First-principles data

## monoclinic zirconia, magnesium replacing zirconium neighboring chlorine replacing oxygen (MgZr–ClO), charge -2, spin 1/2, on the O site with 3 Zr at a mean 2.09 Å, about C1 symmetry, nucleus: Zr with 7 O at 2.05 to 2.29 Å, 3.29 Å from the atom with the most spin
PBEsol on HSE06 geometries results
remark: not checked against measurements
C_Q(⁹¹Zr): -20.1 MHz